Formula, Case, Theory, Remark, Result
solid Bi(C7H14NS2)3 (C7H14NS2 has SMILES CCCCN(CC)C(=S)[S-]), "molecular crystal in the P-1 structure, primitive cell of 2 formula units", rev-vdW-DF2, -, average bismuth–sulfur bond length 2.835 Å; closest intermolecular S···H contact 2.64 Å; shortest intermolecular d(H···H) 2.00 Å; closest intermolecular C···H contact 2.61 Å; closest intermolecular Bi···S contact 3.27 Å
WI3 adsorbed on Si-terminated tetragonal WSi2(112), -, detailed balance with unit sticking on rev-vdW-DF2, this method missed its lab check on binding energies, log10(k_d/s⁻¹) for desorption at 200 °C -45.2; log10(k_d/s⁻¹) for desorption at 300 °C -34.1; log10(k_d/s⁻¹) for desorption at 400 °C -26.3